Formula  Symmetry  Case  Functional  Result
CdO4SiZn  Cm, No. 8  Zn-site Au (3-fold site), on 1 of 4 sublattice sites  HSE06 hybrid DFT  computed maximum gap around the Fermi energy 1.689 eV; computed E_LUMO − E_HOMO 1.689 eV; net μ_spin per cell 1 Bohr magnetons; maximum site-projected spin moment 0.419 Bohr magnetons
CoMoP2  P63/mmc, No. 194  -  r2SCAN meta-GGA  lattice parameter along the a axis 3.293 Å; lattice constant c 11.12 Å